Calculated properties

## CC(C)O on Mo(110)
rev-vdW-DF2 results
remark: some starts fell apart, so it may be short-lived
shortest bond from adsorbate C to surface Mo: 2.07 Å
shortest bond from adsorbate O to surface Mo: 2.12 Å
longest C-C bond length within the adsorbate: 1.45 Å
C-O bond length within the adsorbate: 1.41 Å